Calculated properties

PBEsol ΔSCF on HSE06 geometries gives a Zn atom (bonded to 4 O at 1.93 to 2.09 Å; 2.1 Å from the defect's centre; 6.8 Å into the amorphous InGaZnO4 from the interface) at an O vacancy (charge +2; 6.4 Å into the amorphous InGaZnO4 from the interface) in a stack of Al2O3 on InGaZnO4 (both amorphous) (remark: atoms' shifts narrowly missed their lab check; one small model of the interface; includes a wider rearrangement of the stack; atoms move off their sites; the defect has rebonded away from its first site) a XPS binding-energy shift of Zn 2p from the same atom's defect-free value of 0.76 eV, a Zn 2p core-level shift in the initial-state approximation, with respect to the same atom in the absence of the defect of 0.81 eV and a screening part of the defect-induced Zn 2p core-level shift (same atom, with vs. without the defect) of -0.05 eV.
r2SCAN+rVV10 on rescaled r2SCAN geometries gives an O interstitial defect in niobium (space group Im-3m) (P_H2O = P_H2 = 1 bar, solid solution only, compounds not considered) (remark: the same calculation in r2SCAN missed its lab check on heats of solution; beyond the dilute limit, so only a formal value) a log10 of the oxygen solubility (atoms per host atom) at 100 °C of 27.4, a log10 of the oxygen solubility (atoms per host atom) at 400 °C of 14.5 and a log10 of the oxygen solubility (atoms per host atom) at 800 °C of 8.7.
transition-state theory on RPBE//r2SCAN+rVV10 predicts that the reaction Cl* + H* → HCl(g) (recombinative desorption) at an atom of a step's edge and the lower terrace's nearest (C-Cl and Si-H) on stepped (0001) surface of 4H-SiC (bilayer step height), all other surface sites capped by H (cell cross-section 2.62 nm² parallel to the surface) (remark: r2SCAN+rVV10 missed its lab check on barriers) has a log₁₀ of the first-order rate constant for barrier crossing at 1100 °C, in s⁻¹ of 6.3, a log₁₀ of the first-order rate constant for barrier crossing at 1350 °C, in s⁻¹ of 7.5 and a log₁₀ of the first-order rate constant for barrier crossing at 1600 °C, in s⁻¹ of 8.4.
ωB97M-V/SMD//B3LYP-D4 with 12 explicit outer waters gives aqueous [WO2F3(OH)]²⁻ (octahedral, singlet) a sum of IAO charges on the outer-shell water molecules of -0.34 e.
harmonic transition-state theory on RPBE//rev-vdW-DF2 predicts that the reaction Al(CH3)(Cp)* → Al(Cp)* + CH3* on Al/Ir-terminated IrAl(110) has a log10(kf/s⁻¹) at 200 °C of -4.6, a log10(kf/s⁻¹) at 300 °C of -1.6, a log10(kf/s⁻¹) at 400 °C of 0.6 and a log10 of the reverse rate coefficient in s⁻¹ per surface site at 300 °C, for unit coverages of the reacting species of -3.9.
B2GP-PLYP-D3(BJ)//ωB97X-D3(BJ) predicts that the gas-phase dissociation Zr(OMe)4(CO) → Zr(OMe)3(CO) + OCH3 (remark: not checked against measurements) has a bond dissociation energy at 0 K of 4.47 eV.
GGA-PBEsol gives the fcc Rh(111) / 1 atomic plane of bcc Mo(110) / fcc Rh(111) junction (listed from the bottom up, matched at 6:5:6 surface cells, strained by up to 3%, each crystal's close-packed rows turned from the last one's by 19° then 19°, the two leads twinned) (remark: the same calculation in r2SCAN missed its lab check; an idealized interface; a layer is distorted or partly rebuilt) an adhesion energy of the Mo/upper Rh interface of 5.96 J m-2.
r2SCAN+rVV10 gives W(110)-supported Ru3 cluster (energetically best arrangement flat on the substrate) a shortest Ru-Ru internuclear distance in the cluster of 2.88 angstrom, a minimum distance to surface W atoms of 2.39 angstrom, a net atomic charge summed over the cluster, Bader method of -1.71 e, a Hirshfeld-partitioned net spin moment on the supported cluster of 0.0 Bohr magnetons and a metal–support adhesion energy of the whole cluster, with the free cluster held in its adsorbed shape (positive if bound) of 17.06 eV.
r2SCAN on r2SCAN+rVV10 geometries predicts that one He atom in GeS2 glass (min.-energy site, 1 cell, d(center–nearest atom) = 3.11 Å in pristine glass, min. contact d(He···S) = 3.15 Å) (remark: not checked against measurements; a learned potential made the glass) has a solution energy E_sol (gas-phase reference, negative = bound) of 0.04 eV.
HSE06 at r2SCAN's lattice predicts that a H interstitial defect neighboring the N self-interstitial in wurtzite aluminum nitride (Cs-symmetric defect, net charge -2) has a mean H–Al distance over 2 neighbors of the defect H atom in a 72-site cell with one k-point of 1.761 angstrom and a length of the defect's N-N bond from a single-k-point calculation in a supercell of 72 sites of 1.521 angstrom.
r²SCAN predicts that an O atom (bonded to 2 In and 1 Ga; 2.36 Å from the defect) at interstitial H (charge +1; as a hydroxyl; nearest metals Zn at 2.4 Å, Ga at 2.5 Å, In at 2.7 Å, Zn at 2.8 Å and Ga at 3.1 Å) in a-In–Ga–Zn–O with cation ratio In:Ga:Zn = 2:1:1 (remark: such values missed their lab check; a learned potential made the glass) has a ¹⁷O QCC (C_Q) of 5.33 MHz and an electric field gradient asymmetry parameter of 0.21.
PBE0-D3(BJ)/SMD//B3LYP-D4 with no outer waters predicts that ligand substitution in aqueous medium according to [Cu(CH2N5)(H2O)5]⁺ + CH2N5⁻ → [Cu(CH2N5)2(H2O)3] + 2 H2O (ligand, in any protonation state: 5-aminotetrazolate) (remark: the same calculation in ωB97M-V/SMD missed its lab check; the method's mean absolute error on like measurements is 8.8 log units) has a base-10 logarithm of the binding constant K at 25 °C of 8.7.
a collision-limit estimate on ωB97M-V//PBE0-D3(BJ) predicts that the gas-phase reaction BH2(NEt2) → BH(NEt2) + H (remark: not checked against measurements) has a log10 of an upper bound on the high-pressure rate constant in s⁻¹ at 200 °C of -32.4, a log10 of an upper bound on the high-pressure rate constant in s⁻¹ at 300 °C of -23.8 and a log10 of an upper bound on the high-pressure rate constant in s⁻¹ at 400 °C of -17.6.
r2SCAN ΔSCF predicts that an Y-for-Ga substitution in hexagonal gallium nitride (charge 0, atom: N with 4 Ga at 1.98 to 1.99 Å and 1 Y at 3.09 Å, 3.1 Å from the defect) (remark: such values missed their lab check) has a N 1s XPS chemical shift relative to the defect-free host of 0.14 eV, an initial-state term of ΔEB(N 1s) (defective minus perfect crystal) of 0.24 eV and a screening contribution to the N 1s binding-energy shift with respect to the pristine crystal of -0.10 eV.
r²SCAN gives the coherent twin boundary through the anions on (111) in PbTe (space group Fm-3m) an expansion normal to the fault plane of 0.141 angstrom.
HSE06-D3//r2SCAN+rVV10 predicts that H2O2 adsorbed on Cl-terminated Si(100)-(2×1) with one Cl per dimer atom (non-dissociative adsorption, θ = 0.85 nm⁻²) (remark: not checked against measurements; at best metastable, as a reacted form is lower in r2SCAN+rVV10) has an adsorption energy, negative when adsorption is favourable of -0.10 eV.